Simulation summary

Within GGA-PBE, RuPtNi2Ge4 [Pm] (-1.2% biaxial strain in the (001) plane) is found to have a mean density of states in a window of roughly ±0.2 eV centred on EF of 0.313 states/eV per atom. Within vdW-DF-cx, NbFeB [P-62m] is found to have a mean density of states in a window of roughly ±0.2 eV centred on EF of 0.686 states/eV per atom and a spin polarisation near the Fermi level of -0.64 %. Within GGA-PBEsol, ScInN2 [R-3m] (-1.2% biaxial strain in the (0001) plane) (remark: without LO-TO splitting) is found to have a highest optical phonon frequency at Γ of 595 cm-1. Within GGA-PBEsol, Li₂F [P-3m1, trigonal] is found to have a mass density of 1.543 g/cm3, a mean NN distance of 2.017 Å, an a of 2.853 Å, a unit-cell parameter c of 5.020 Å and an average nearest-neighbor distance at the 3-coordinate Li site of 2.017 Å. Cd₃SeTe₂ [P-3m1, trigonal] was studied in GGA-PBEsol, where its mean density of states in a window of roughly ±0.2 eV centred on EF equals 0.368 states/eV per atom. Ta₂VN₃ [P-62m, hexagonal] was studied in GGA-PBEsol, where its mean density of states in a window of roughly ±0.2 eV centred on EF equals 0.207 states/eV per atom. Within MACE-MPA-0 (machine-learned potential), MnCo [R-3m, rhombohedral] (-2% uniaxial strain along [11-20]) is found to have a strain energy per atom of 3.818 meV per atom and a uniaxial tensile stress (negative in compression) of -5.925 GPa. ZrNbSi₂ [Pmmm, orthorhombic] (at 10 GPa) was studied in GGA-PBEsol, where its a equals 3.639 Å, its b-axis lattice constant equals 3.777 Å, its unit-cell parameter c equals 4.495 Å, its mass density equals 6.458 g/cm3, its mean NN distance equals 2.622 Å and its shortest Zr–neighbor distance in the first coordination shell equals 2.622 Å. trigonal tellurium [P3₂21, trigonal] (-2.25% biaxial strain in the (0001) plane, other dimensions held) was studied in PBE+D3(BJ), where its mean NN distance equals 2.921 Å, its shortest Te–neighbor distance in the first coordination shell equals 2.921 Å and its distance from Te to its farthest first-shell neighbor equals 2.921 Å. Within PBE+D3(BJ), BiSbTe₃ [C2/m, monoclinic] is found to have an a of 15.32 Å, a b-axis lattice constant of 4.272 Å, a unit-cell parameter c of 9.744 Å, a mass density of 7.453 g/cm3, a mean NN distance of 2.931 Å and a conventional-cell β of 94.27 deg. CrTaTe₄ [P-6m2, hexagonal] was studied in LDA, where its theoretical band gap Eg equals 0.0 eV. FeTaSe4 [Cmmm] was studied in r2SCAN+rVV10 (remark: not the ground state), where its mean density of states in a window of roughly ±0.2 eV centred on EF equals 0.744 states/eV per atom, its spin polarisation near the Fermi level equals -43.06 % and its maximum local spin moment equals 2.980 Bohr magnetons.